Compound  System  Functional  Remark  Fermi contact term for ⁶⁹Ga [MHz]  Ga-69 dipolar hyperfine constant A_dip (A∥ = A_iso + 2A_dip) [MHz]
hexagonal gallium(III) nitride  defect pair of iron on the gallium site and germanium on the gallium site, charge +1, spin 5/2, about Cs symmetry, nucleus: Ga with 4 N at 1.94 to 1.95 Å, 3.18 Å from the atom with the most spin, mean of 2 alike  PBEsol on HSE06 geometries  the isotropic part lacks core polarization  8.66  1.28